First-principles data

crystal; system; theory; remark; result
amorphous InGaZnO4 (cooled at 3 K/ps); "O atom (neighbours Ga at 1.83 Å (which has 4 O), Zn at 1.89 Å (4 O), Ga at 2.00 Å (4 O), In at 2.65 Å (6 O); 2.06 Å from the defect) at an O vacancy (charge +2; the missing O was bonded to 2 Ga and 1 Zn; nearest metals Ga at 1.9 Å, Zn at 1.9 Å, Ga at 2.0 Å, Zn at 3.2 Å and Zn at 3.3 Å)"; HSE06 on r²SCAN geometries; "such values missed their lab check; a learned potential made the glass"; "quadrupole coupling C_Q of ¹⁷O 4.83 MHz; field-gradient asymmetry η 0.65"
amorphous In-Ga-Zn oxide (In:Ga:Zn = 3:1:2); "O atom (bonded to 2 Ga and 2 Zn; 2.98 Å from the defect) at an O vacancy holding two H (charge 0; as two H on metals; the missing O was bonded to 2 In and 1 Ga; nearest metals In at 1.8 Å, Ga at 2.1 Å, In at 2.4 Å, Ga at 3.1 Å and Zn at 3.4 Å)"; LAK on r²SCAN geometries; "such values missed their lab check; a learned potential made the glass; includes a lasting rearrangement of the glass"; quadrupole coupling C_Q of ¹⁷O -3.30 MHz